Simulation summary

Rh(CH<sub>2</sub>CHCH<sub>2</sub>)(CO)<sub>2</sub>* → Rh(CO)<sub>2</sub>* + CH<sub>2</sub>CHCH<sub>2</sub>* on Rh(211) precovered with 7.5 O atoms/nm², periodic surface cell of 1.07 square nanometres by harmonic transition-state theory on rev-vdW-DF2 (remark: this method missed its lab check on clean surfaces' barriers; the layer rearranges into a higher form than its reference, and a lower one may exist; may be too fast, as any rise to the separated fragments isn't counted) => log10 of the forward rate constant in s⁻¹ (200 °C) 10.4, log10 of the forward rate constant in s⁻¹ (300 °C) 11.0, log10 of the forward rate constant in s⁻¹ (400 °C) 11.4, log10 of the reaction probability per collision from the gas (300 °C, if the layer doesn't block it) 0.0
a-Ga<sub>2</sub>O<sub>3</sub>, O atom (bonded to 3 Ga; 2.75 Å from the defect) at an O vacancy (charge +2; the missing O was bonded to 2 Ga; nearest metals Ga at 2.5 Å, Ga at 2.9 Å, Ga at 3.2 Å, Ga at 3.4 Å and Ga at 3.6 Å) by HSE06 on r2SCAN geometries (remark: such values missed their lab check; a learned potential made the glass; includes a lasting rearrangement of the glass) => quadrupole coupling C_Q of ¹⁷O 6.92 MHz
an extra Co atom in amorphous Sc2O3, charge -1, mean over cells' lowest sites by r2SCAN (remark: this method missed its lab check; a learned potential made the glass) => distance from Co to its nearest atom 1.89 Å
wurtzite GaN, Mn substituting for Ga complexed with Ge substituting for Ga, charge 0, spin 5/2, about C1 symmetry, nucleus: Mn with 4 N at 2.06 to 2.11 Å, part of the defect and with the most spin by PBEsol on HSE06 geometries (remark: transition-metal guests' couplings missed their lab check; the orbital term is left out, and may be large) => isotropic ⁵⁵Mn hyperfine coupling a -84.7 MHz, axial ⁵⁵Mn hyperfine coupling b (A∥ = a + 2b) -0.80 MHz